Calculated properties

Task: estimate the RPBE on rescaled r2SCAN geometries result for the Zn-Cl pair (Zn on Cu's site and Cl on Cu's site) in Cu (space group Fm-3m) (108-site supercell, 2.87 Å apart, on lattice sites 2.53 Å apart, sharing 4 host neighbours) (remark: the same calculation in r2SCAN missed its lab check on indium's pairs in Cu and Ag).
Answer: binding energy (positive for attraction) 0.021 eV

Task: estimate the RPBE on rescaled r2SCAN geometries result for the C-N interstitial pair in Ru (space group P6_3/mmc) (96-site supercell, 4.29 Å apart, sharing no host neighbours, C beside 6 Ru, N beside 6 Ru) (remark: not checked against measurements; may not be converged with the k-mesh).
Answer: binding energy (positive for attraction) 0.035 eV

Q: What does r2SCAN give for the As-O pair (As on Si's site and O off-centre on a vacant Ni site) in NiSi (space group Pnma) (MnP type structure, 96-site supercell, 4.59 Å apart, on lattice sites 3.48 Å apart, sharing no host neighbours, O beside 3 Si) (remark: not checked against measurements; may include binding to the vacancy beside O)?
A: The binding energy (positive for attraction) is -0.023 eV.

Task: estimate the RPBE on rescaled r2SCAN geometries result for the defect pair of ruthenium and off-center oxygen, each replacing one iridium atom, in Ir (space group Fm-3m) (108-site supercell, 2.96 Å apart, on lattice sites 2.72 Å apart, sharing 1 host neighbour, O beside 3 Ir) (remark: the same calculation in r2SCAN missed its lab check on indium's pairs in Cu and Ag; may include binding to the vacancy beside O).
Answer: binding energy (positive for attraction) -0.095 eV

Task: estimate the rev-vdW-DF2 on r2SCAN+rVV10 geometries result for a single Ta atom on unsupported pristine trigonal-prismatic (1H) monolayer MoS2 at 6% equibiaxial tensile strain (remark: the same calculation in r2SCAN+rVV10 missed its lab check).
Answer: depth of the deepest binding site below the free-atom energy (positive if bound) 6.45 eV

Q: What does PBEsol on rescaled r2SCAN geometries give for the interstitial-substitutional N-S pair, with S replacing Al and displaced from the ideal lattice site, in Al (space group Fm-3m) (108-site supercell, 3.49 Å apart, sharing 1 host neighbour, N beside 4 Al, S beside 3 Al) (remark: not checked against measurements; may include binding to the vacancy beside S)?
A: The binding energy (positive for attraction) is 0.087 eV.

Q: What does RPBE on rescaled r2SCAN geometries give for the C-H pair (interstitial C and interstitial H) in Co (space group Fm-3m) (108-site supercell) (remark: not checked against measurements)?
A: The maximum binding energy among the configurations examined (attraction positive) is 0.031 eV.

Q: What does PBEsol on rescaled r2SCAN geometries give for a pair of substitutional titanium atoms on the Rh sublattice of Rh (space group Fm-3m) (108-site supercell, 3.78 Å apart, on lattice sites 3.81 Å apart, sharing 4 host neighbours) (remark: the same calculation in r2SCAN missed its lab check on indium's pairs in Cu and Ag; the interaction reaches far, so further shells and periodic images may matter)?
A: The binding energy (positive for attraction) is -0.070 eV.

Task: estimate the r2SCAN+rVV10 result for one H atom on free-standing graphene with a 21.8° tilt boundary of pentagons and heptagons (remark: barely checked against measurements).
Answer: energy released on binding the free atom at its most stable site 1.63 eV, deepest-site energy with respect to half a H2 molecule 0.69 eV and change in adsorption energy from the pristine sheet to the deepest site, negative if more strongly bound -0.78 eV

Q: What does HSE06-D3(BJ) on r2SCAN+rVV10 geometries give for one O atom on free-standing graphene with a four-atom hole (one C and its three neighbours) (remark: barely checked against measurements; a lower site may be missing)?
A: The energy released on binding the free atom at its most stable site is 7.45 eV, the deepest-site energy with respect to half an O2 molecule is -4.77 eV and the change in adsorption energy from the pristine sheet to the deepest site, negative if more strongly bound is -5.85 eV.

Q: What does r2SCAN+rVV10 give for lone zirconium atom on a free-standing one-layer GaS membrane with one missing S atom in the top face (remark: this method missed its lab check; a lower state that displaces an atom of the sheet isn't counted)?
A: The depth of the deepest binding site below the free-atom energy (positive if bound) is 4.80 eV, the formation energy at the most stable site, referenced to bulk Zr is 1.16 eV and the relative energy of the deepest site (zero: adatom on pristine sheet) is -1.79 eV.

Q: What does RPBE on r2SCAN+rVV10 geometries give for one Sr atom on free-standing monolayer 1H-MoS2 with Re in place of one Mo (remark: the same calculation in r2SCAN+rVV10 missed its lab check)?
A: The depth of the deepest binding site below the free-atom energy (positive if bound) is 1.00 eV, the E_TS − E_free atom for penetration through the sheet is 6.85 eV, the relative energy of the deepest site (zero: adatom on pristine sheet) is -0.30 eV and the relative energy of the pass-through transition state (zero: adatom on pristine sheet) is 7.55 eV.

Q: What does rev-vdW-DF2 on r2SCAN+rVV10 geometries give for one C atom on free-standing monolayer h-BN with a single-ring six-atom nanopore (remark: barely checked against measurements)?
A: The energy released on binding the free atom at its most stable site is 6.36 eV and the change in adsorption energy from the pristine sheet to the deepest site, negative if more strongly bound is -5.21 eV.

Task: estimate the HSE06+rVV10 on r2SCAN+rVV10 geometries result for one Nb atom on free-standing monolayer 1T-HfS2 with two S vacancies, one in each face and as close as they can be (remark: the same calculation in r2SCAN+rVV10 missed its lab check).
Answer: depth of the deepest binding site below the free-atom energy (positive if bound) 5.51 eV, E_TS − E_free atom for penetration through the sheet -3.18 eV, relative energy of the deepest site (zero: adatom on pristine sheet) -1.01 eV and relative energy of the pass-through transition state (zero: adatom on pristine sheet) 1.32 eV

Task: estimate the r2SCAN result for the Cl-O complex (off-center substitutional Cl at the Al site, interstitial O) in copper dialuminide (space group I4/mcm) (θ phase structure, 96-site supercell, 2.93 Å apart, sharing 2 host neighbours, Cl beside 3 Al and 2 Cu, O beside 4 Al) (remark: not checked against measurements; the lone Cl has another site of nearly the same energy; may include binding to the vacancy beside Cl).
Answer: binding energy (positive for attraction) 0.299 eV

Task: estimate the rev-vdW-DF2 on r2SCAN+rVV10 geometries result for lone zirconium atom on a free-standing one-layer 1T-ZrS2 membrane with one missing S atom in the top face (remark: the same calculation in r2SCAN+rVV10 missed its lab check).
Answer: depth of the deepest binding site below the free-atom energy (positive if bound) 6.44 eV, E_TS − E_free atom for penetration through the sheet -4.33 eV, relative energy of the deepest site (zero: adatom on pristine sheet) -0.48 eV and relative energy of the pass-through transition state (zero: adatom on pristine sheet) 1.63 eV

Task: estimate the HSE06-D3(BJ) on r2SCAN+rVV10 geometries result for a single H atom on a freestanding 1H-WSe2 monolayer with one Se vacancy in the top surface (remark: barely checked against measurements).
Answer: energy released on binding the free atom at its most stable site 2.69 eV and deepest-site energy with respect to half a H2 molecule -0.43 eV

Q: What does RPBE-D3(0) on r2SCAN+rVV10 geometries give for a single F atom on freestanding graphene with a pore formed by removing one C₆ ring and replacing the 6 edge atoms with N (remark: barely checked against measurements)?
A: The energy released on binding the free atom at its most stable site is 1.49 eV, the deepest-site energy with respect to half a F2 molecule is -0.52 eV and the change in adsorption energy from the pristine sheet to the deepest site, negative if more strongly bound is 0.04 eV.

Task: estimate the RPBE on rescaled r2SCAN geometries result for the Cu-C pair (Cu on Ru's site and interstitial C) in RuAl (space group Pm-3m) (CsCl type structure, 108-site supercell, 2.25 Å apart, sharing 4 host neighbours, C beside 2 Al and 3 Ru) (remark: not checked against measurements).
Answer: binding energy (positive for attraction) -0.331 eV

Q: What does rev-vdW-DF2 on r2SCAN+rVV10 geometries give for lone cadmium adatom on suspended monolayer 1H-MoSe2 with one Mo vacancy and its entire first Se coordination shell of six atoms also vacant (remark: the same calculation in r2SCAN+rVV10 missed its lab check; the empty opening is metastable)?
A: The depth of the deepest binding site below the free-atom energy (positive if bound) is 3.06 eV and the relative energy of the deepest site (zero: adatom on pristine sheet) is -2.89 eV.

Task: estimate the r2SCAN result for the Ti_Al–O_Ni pair with O off-center in NiAl intermetallic (space group Pm-3m) (CsCl type structure, 108-site supercell, 1.97 Å apart, on lattice sites 2.48 Å apart, sharing 3 host neighbours, O beside 3 Al and 1 Ni) (remark: not checked against measurements; may include binding to the vacancy beside O).
Answer: binding energy (positive for attraction) 0.551 eV

Task: estimate the HSE06+rVV10 on r2SCAN+rVV10 geometries result for Sc single atom on a free-standing 1H-WSe2 monolayer with a single O-for-Se substitution in the top Se layer (remark: the same calculation in r2SCAN+rVV10 missed its lab check).
Answer: depth of the deepest binding site below the free-atom energy (positive if bound) 2.93 eV, E_TS − E_free atom for penetration through the sheet -0.03 eV, relative energy of the deepest site (zero: adatom on pristine sheet) -1.75 eV and relative energy of the pass-through transition state (zero: adatom on pristine sheet) 1.15 eV

Q: What does RPBE on rescaled r2SCAN geometries give for the O-O pair (interstitial O) in Mo (space group Im-3m) (108-site supercell, 2.30 Å apart, sharing 2 host neighbours, each O beside 4 Mo) (remark: not checked against measurements; the interaction reaches far, so further shells and periodic images may matter)?
A: The binding energy (positive for attraction) is 0.938 eV.

Q: What does r2SCAN+rVV10 give for one N atom on free-standing graphene with a Stone-Wales defect (remark: barely checked against measurements)?
A: The energy released on binding the free atom at its most stable site is 3.52 eV.

Task: estimate the HSE06+rVV10 on r2SCAN+rVV10 geometries result for an isolated In adatom on free-standing 1H-phase monolayer MoS2 with one S vacancy in the top surface, strained biaxially by +2% (tensile) (remark: the same calculation in r2SCAN+rVV10 missed its lab check).
Answer: depth of the deepest binding site below the free-atom energy (positive if bound) 3.01 eV and relative energy of the deepest site (zero: adatom on pristine sheet) -1.17 eV

Task: estimate the HSE06+rVV10 on r2SCAN+rVV10 geometries result for isolated Cs atom on free-standing monolayer 1H-MoS2 with one ring bounded by three vacant S columns (remark: the same calculation in r2SCAN+rVV10 missed its lab check).
Answer: depth of the deepest binding site below the free-atom energy (positive if bound) 3.54 eV, E_TS − E_free atom for penetration through the sheet 1.66 eV, relative energy of the deepest site (zero: adatom on pristine sheet) -1.36 eV and relative energy of the pass-through transition state (zero: adatom on pristine sheet) 3.84 eV

Q: What does RPBE on r2SCAN+rVV10 geometries give for single Hf atom on freestanding 1T-TiS2 monolayer with two S vacancies at nearest sites on opposite faces (remark: the same calculation in r2SCAN+rVV10 missed its lab check; the empty opening is metastable; at its deepest site the atom has taken the place of one Ti, which it pushed off; a lower state that displaces an atom of the sheet isn't counted)?
A: The depth of the deepest binding site below the free-atom energy (positive if bound) is 6.47 eV and the relative energy of the deepest site (zero: adatom on pristine sheet) is -0.47 eV.

Q: What does RPBE on rescaled r2SCAN geometries give for the Ti_Nb-O_i pair in Nb (space group Im-3m) (108-site supercell) (remark: not checked against measurements)?
A: The maximum binding energy among the configurations examined (attraction positive) is 0.478 eV.

Q: What does RPBE-D3(0) on r2SCAN+rVV10 geometries give for one Se atom on free-standing graphene with a divacancy whose 4 rim atoms are replaced by N (remark: barely checked against measurements)?
A: The energy released on binding the free atom at its most stable site is 0.66 eV.

Q: What does HSE06-D3(BJ) on r2SCAN+rVV10 geometries give for one S atom on free-standing graphene with a four-atom hole (one C and its three neighbours) (remark: barely checked against measurements)?
A: The energy released on binding the free atom at its most stable site is 5.25 eV and the change in adsorption energy from the pristine sheet to the deepest site, negative if more strongly bound is -4.72 eV.

Task: estimate the r2SCAN+rVV10 result for one S atom on free-standing monolayer h-BN with a six-atom hole (one ring) (remark: barely checked against measurements).
Answer: energy released on binding the free atom at its most stable site 5.90 eV and change in adsorption energy from the pristine sheet to the deepest site, negative if more strongly bound -5.16 eV

Q: What does r2SCAN+rVV10 give for one V atom on free-standing monolayer 1H-MoTe2 with one Mo vacancy (remark: this method missed its lab check)?
A: The depth of the deepest binding site below the free-atom energy (positive if bound) is 8.71 eV, the E_TS − E_free atom for penetration through the sheet is -2.65 eV, the formation energy at the most stable site, referenced to bulk V is -3.79 eV, the energy relative to bulk V at the transition state for passing through is 2.27 eV, the relative energy of the deepest site (zero: adatom on pristine sheet) is -6.86 eV and the relative energy of the pass-through transition state (zero: adatom on pristine sheet) is -0.80 eV.